First-principles data

Compound; Space group; Case; Method; Remark; Result
gas-phase dissociation Pt(C2Me2)(CO)2⁺ → Pt(C2Me2)(CO) + CO⁺; -; C2Me2: 2-butyne; ωB97M-V//ωB97X-D3(BJ); not checked against measurements; reaction energy for dissociation at 0 K 7.52 eV
non-crystalline Al₂O₃ layer over a non-crystalline SiO₂ underlayer; -; "Al atom (bonded to 4 O at 1.73 to 1.85 Å; 2.3 Å from the defect's centre; 3.6 Å into the amorphous Al2O3 from the interface) at an O vacancy (charge 0; 5.2 Å into the amorphous Al2O3 from the interface) in a stack"; PBEsol ΔSCF on HSE06 geometries; "atoms' shifts narrowly missed their lab check; one small model of the interface; the frozen core made Al's shifts 12% off in test molecules"; "Al 2p BE shift (reference: mean peak position inside the amorphous Al₂O₃, defect absent) -0.04 eV; initial-state contribution to the Al 2p core-level shift relative to the mean line position inside defect-free amorphous Al₂O₃ 0.42 eV; total minus initial-state Al 2p BE shift, both measured from the mean line inside the amorphous Al₂O₃ with the defect absent -0.46 eV"
a-In–Ga–Zn–O with cation ratio In:Ga:Zn = 2:1:3; -; "Ga atom (bonded to 4 O; 3.53 Å from the defect) at an O vacancy (charge +2; the missing O was bonded to 1 Ga and 3 Zn; nearest metals Zn at 2.3 Å, Zn at 2.4 Å, Zn at 2.6 Å, Ga at 3.0 Å and Zn at 3.4 Å)"; r2SCAN meta-GGA; "such values missed their lab check; a learned potential made the glass"; "⁷¹Ga quadrupole coupling C_Q (eQV_zz/h) 6.0 MHz; quadrupolar asymmetry parameter ηQ 0.78"
boron at the coincidence-lattice interface of copper (111) with the aluminum-terminated (0001) face of α-phase Al₂O₃; -; 0.72 nm² of interface per solute atom, surface cell ratio 13:4, relative rotation 13.9°, residual Al₂O₃ strain -4.2% / -4.2%; r2SCAN meta-GGA; "not checked against measurements; an idealized interface, with no sites tried inside the Al2O3; the cell's two interfaces act on each other across the thin layer; a lower, rearranged form isn't counted"; solute trapping energy at the most stable trap site relative to an interstitial site in bulk Cu, negative if trapped -2.47 eV
Si replacing Hf near the interface of (100)-oriented orthorhombic Hf₀.₅Zr₀.₅O₂ on amorphous SiO₂; -; at a depth of 6.3 Å inside the orthorhombic Hf₀.₅Zr₀.₅O₂, measured from interface 1, with 7 O nearest neighbours; r2SCAN meta-GGA; "one site in one model; the same calculation in HSE06 missed its lab check"; "effective U for charge state 0 3.98 eV; effective U for charge state -1 -0.05 eV"
reaction cyclo[C(CCH2)CCHCHCH]* → cyclo[CCCHCHCH]* + CH2C* on Co/Si-terminated CoSi2(110); -; -; harmonic transition-state theory on optB88-vdW//rev-vdW-DF2; "the same calculation in rev-vdW-DF2 missed its lab check on barriers; the barrier may be too low, as DFT didn't follow the whole path"; "log10 k_fwd (s⁻¹) at 200 °C -5.1; log10 k_fwd (s⁻¹) at 300 °C -1.8; log10 k_fwd (s⁻¹) at 400 °C 0.5"
divanadium nitride (V₂N); #162; interstitial Pd atom (Pdᵢ); r2SCAN meta-GGA; not checked against measurements; heat of solution of Pd from bulk palladium 5.08 eV
alpha-SnO; P4/nmm; vacancy of O, net spin 1 μB at charge +1 and 0 μB at charge 0; HISS; "one charge is never the lowest (negative U); such values missed their lab check"; "E_rel (q = +1, from the q = 0 geometry) 0.47 eV; mean number of phonons emitted (Huang–Rhys factor) on relaxing in charge state +1 from the charge 0 geometry 22; effective vibrational energy ħΩ of the charge +1 state along the +1/0 configuration coordinate 17 meV; E_rel (q = 0, from the q = +1 geometry) 0.52 eV; mean number of phonons emitted (Huang–Rhys factor) on relaxing in charge state 0 from the charge +1 geometry 23; effective vibrational energy ħΩ of the charge 0 state along the +1/0 configuration coordinate 18 meV"
molybdenum disilicide (MoSi₂); #139; Mg substituting for Si (Mg_{Si}); RPBE on r²SCAN geometries; "not checked against measurements; may not be converged with the cell's size"; Mg impurity formation energy, referenced to bulk Mg and bulk Si 1.26 eV
InAl3P4; P-43m; interstitial B, an ordered alloy; DD-RSH-CAM; "a lower state may be missing; a further charge may be stable; this method missed its lab check"; "q_max (stable charge states) 3 e; lowest thermodynamically stable charge state -1 e"
rhombohedral lithium niobate; #161; Se substituting for O (Se_{O}); DD-RSH-CAM; a further charge may be stable; "q_max (stable charge states) 4 e; lowest thermodynamically stable charge state 0.00 e"
silicon (Si); -; Ga-Cr pair (Ga_{Si}–Crᵢ), q = 0, S = 5/2, approximately C_3v symmetry; PBEsol on HSE06 geometries; -; "total chromium spin population 3.26 electrons; total gallium spin population 0.09 electrons; total silicon spin population 1.65 electrons"
HfAl₂O₅ in non-crystalline form; -; one triplet O2 molecule, static geometry at the minimum-energy site of one simulation cell, centre 0.75 Å from the closest atom of the guest-free glass, closest contact O···Al = 2.02 Å; r²SCAN+rVV10; "a learned potential made the glass; bonds of the glass change; the search can miss sites where the gas takes an electron or reacts; the gas is partly an ion, which semilocal DFT favours; some of the gas's spin passes to the glass"; "sum of the net Bader charges of the molecule's atoms -0.87 e; fraction of the gas-phase spin moment remaining localized on the molecule 0.47; molecular bond length 1.335 Å; largest shift in position of a host atom 2.88 Å; strain energy stored in the glass 2.23 eV; residual deformation energy of the host after guest removal 0.14 eV"
amorphous InGaZnO4 of low density (5.24 g/cm³); -; "Zn atom (bonded to 4 O; 3.77 Å from the defect) at interstitial H (charge +1; as a hydroxyl; nearest metals Zn at 2.5 Å, In at 2.7 Å, Zn at 3.0 Å, Zn at 3.1 Å and Ga at 3.4 Å)"; HSE06 on r²SCAN geometries; "such values missed their lab check; a learned potential made the glass; includes a lasting rearrangement of the glass"; ⁶⁷Zn quadrupole coupling C_Q (eQV_zz/h) -18.6 MHz
amorphous Ga-Zn oxide (Ga:Zn = 1:1); -; "O atom (bonded to 1 Ga and 3 Zn; 2.85 Å from the defect) at an O vacancy with one H 3.9 Å away (charge -1; as H on metal; the missing O was bonded to 3 Ga; the metals nearest to the vacant site are Ga at 1.3 Å, Ga at 1.5 Å, Zn at 1.8 Å, Zn at 3.2 Å and Zn at 3.3 Å)"; r2SCAN meta-GGA; "not checked against measurements; a learned potential made the glass; metals trap two of the electrons; without the cell's charged background, about 0.2 eV higher per unit of positive charge; with the core hole its sign may differ"; "O 1s binding energy shift in the initial-state approximation, relative to the O mean in the pristine film 0.56 eV; initial-state O 1s core-level binding energy shift relative to the same atom in the defect-free structure 0.10 eV"
gaseous RuCpEt; -; name: (cyclopentadienyl)(ethyl)ruthenium; G0W0@ωB97X-D3(BJ)//ωB97X-D3(BJ); not checked against measurements; binding energy of the occupied level numbered 19 from the HOMO, degenerate sets counted once 26.8 eV